DFT results

BiTaO4 (Pnna) by HSE06 with spin-orbit coupling → inversion energy by HSE06 (negative if inverted) 4.25 eV, band gap by HSE06 with spin-orbit coupling 4.16 eV, topological band gap by HSE06 0.00 eV
kesterite-type Ag2ZnGeS4 by HSE06 with spin-orbit coupling → inversion energy by HSE06 (negative if inverted) 2.13 eV, band gap by HSE06 with spin-orbit coupling 2.13 eV, topological band gap by HSE06 0.00 eV
InAsSe (Pnma) by HSE06 with spin-orbit coupling → inversion energy by HSE06 (negative if inverted) 1.68 eV, band gap by HSE06 with spin-orbit coupling 1.16 eV, topological band gap by HSE06 0.00 eV
Ca2TeI2 (R-3m) by HSE06 with spin-orbit coupling → inversion energy by HSE06 (negative if inverted) 4.03 eV, band gap by HSE06 with spin-orbit coupling 3.01 eV, topological band gap by HSE06 0.00 eV
PbBiS2F (P4/nmm) by HSE06 with spin-orbit coupling → inversion energy by HSE06 (negative if inverted) 3.49 eV, band gap by HSE06 with spin-orbit coupling 0.82 eV, topological band gap by HSE06 0.00 eV
Sb2S (P-3m1) by HSE06 with spin-orbit coupling → inversion energy by HSE06 (negative if inverted) -1.23 eV, band gap by HSE06 with spin-orbit coupling 0.00 eV, topological band gap by HSE06 0.00 eV
TiTe5 (Cmcm) by HSE06 with spin-orbit coupling → inversion energy by HSE06 (negative if inverted) -0.30 eV, band gap by HSE06 with spin-orbit coupling 0.00 eV, topological band gap by HSE06 0.00 eV
Sn2TeI2 (R-3m) by HSE06 with spin-orbit coupling → inversion energy by HSE06 (negative if inverted) 0.94 eV, band gap by HSE06 with spin-orbit coupling 0.94 eV, topological band gap by HSE06 0.00 eV